* Hf₂ZrTiN₂(010) (Amm2, No. 38), thickness t = 3.7 Å: r²SCAN+SOC mean density of states in a window of roughly ±0.2 eV centred on EF 0.884 states/eV per atom
* Co₃Ni(101̄0) (P6₃/mmc, No. 194), thickness t = 8.5 Å: LDA mean density of states in a window of roughly ±0.2 eV centred on EF 0.928 states/eV per atom, near-EF spin polarization -55.14 %, maximum site-projected spin moment 1.766 μB
* Ca3Zn2Si4 (C2/m), (010) surface, 4.1 Å film: r²SCAN+rVV10 mean density of states in a window of roughly ±0.2 eV centred on EF 0.645 states/eV per atom
* β-WB(100), thickness t = 4.7 Å: LDA mean density of states in a window of roughly ±0.2 eV centred on EF 0.672 states/eV per atom
* PdNi₂Zn₃, (110) film, roughly 8 angstroms thick: PBEsol (remark: doubtful) mean density of states in a window of roughly ±0.2 eV centred on EF 0.608 states/eV per atom
* HfTiV₂N₄(112̄0) (R3m, No. 160), thickness t = 7.5 Å: HSE06 mean density of states in a window of roughly ±0.2 eV centred on EF 0.258 states/eV per atom
* Sc2Zr3C4 (C2/m), (110) surface, 12.5 Å film: HSE06 mean density of states in a window of roughly ±0.2 eV centred on EF 0.260 states/eV per atom
* YScPd (P6̄2m, No. 189): r²SCAN-L mean density of states in a window of roughly ±0.2 eV centred on EF 1.237 states/eV per atom
* ordered Sb₂Se₁.₅Te₁.₅ (Immm, No. 71): BLYP mean density of states in a window of roughly ±0.2 eV centred on EF 0.523 states/eV per atom
* Ir₂Co(100) (C2/m, No. 12), thickness t = 9.3 Å: PBEsol mean density of states in a window of roughly ±0.2 eV centred on EF 1.442 states/eV per atom, near-EF spin polarization -13.58 %, maximum site-projected spin moment 1.482 μB
* Pd₃CuGa₂(101) (P4/mmm, No. 123), thickness t = 11.7 Å: HSE06 mean density of states in a window of roughly ±0.2 eV centred on EF 0.262 states/eV per atom
* Ir₃Ni(112̄0) (P6̄m2, No. 187), thickness t = 4.0 Å: BLYP mean density of states in a window of roughly ±0.2 eV centred on EF 1.885 states/eV per atom
* Ta₅Rh(110) (P4/mmm, No. 123), thickness t = 6.9 Å: r²SCAN mean density of states in a window of roughly ±0.2 eV centred on EF 1.190 states/eV per atom
* Mn₅Co (P6̄2m, No. 189): PBEsol mean density of states in a window of roughly ±0.2 eV centred on EF 1.239 states/eV per atom
* BaAu2InBi (I-4m2): HSE06 mean density of states in a window of roughly ±0.2 eV centred on EF 0.434 states/eV per atom
* Sr2CuSi (R3m), (11-20) surface, 4.2 Å film: r²SCAN mean density of states in a window of roughly ±0.2 eV centred on EF 0.633 states/eV per atom
* Cr₂WMoN₄(112̄0) (P6̄m2, No. 187), thickness t = 5.6 Å: r²SCAN (remark: doubtful) mean density of states in a window of roughly ±0.2 eV centred on EF 0.399 states/eV per atom, near-EF spin polarization 48.32 %, maximum site-projected spin moment 2.800 μB
* Pt₂PdSn₆ (P3̄m1, No. 164): r²SCAN mean density of states in a window of roughly ±0.2 eV centred on EF 0.307 states/eV per atom
* ε-Ni₃N(112̄0), thickness t = 11.4 Å: r²SCAN mean density of states in a window of roughly ±0.2 eV centred on EF 0.649 states/eV per atom
* CoTeBr (Pmmn, No. 59), sheet, number of layers: 1: MVS mean density of states in a window of roughly ±0.2 eV centred on EF 0.373 states/eV per atom, near-EF spin polarization -13.25 %, maximum site-projected spin moment 0.350 μB
* Hf₂Co₂Zn, (010) film, film thickness ~10 Å, plane indexed on the ordered lattice, Cu replacing the outermost Co atoms: rev-vdW-DF2 mean density of states in a window of roughly ±0.2 eV centred on EF 0.901 states/eV per atom
* ZrPdSn (Pnma), (010) surface, 6.8 Å film: PBEsol mean density of states in a window of roughly ±0.2 eV centred on EF 0.959 states/eV per atom
* SrCaAg (C2/m, No. 12): r²SCAN mean density of states in a window of roughly ±0.2 eV centred on EF 0.717 states/eV per atom
* Mg₂Pd(100) (I4/mcm, No. 140), thickness t = 6.3 Å: r²SCAN+SOC mean density of states in a window of roughly ±0.2 eV centred on EF 0.423 states/eV per atom